Simulation summary

Q: What does PBEsol+SOC give for GdSiZn (P-6m2)?
A: The magnetization M is 2.40 Bohr magnetons per atom.

Q: What does DFT (r2SCAN) give for Co4Ni3Ga (I4/mmm) (-0.5% biaxial strain in the (001) plane)?
A: The magnetization M is 1.09 Bohr magnetons per atom.

Task: estimate the DFT (PBEsol) result for CuDy2Ga (P4/mmm) (-0.75% strain applied along the [001] axis) (remark: not the ground state).
Answer: magnetization M 2.35 Bohr magnetons per atom

Task: estimate the hybrid DFT (HSE06) result for Au2FeIn (Pmmm) (-1.5% strain applied along the [100] axis) (remark: doubtful).
Answer: magnetization M 0.00 Bohr magnetons per atom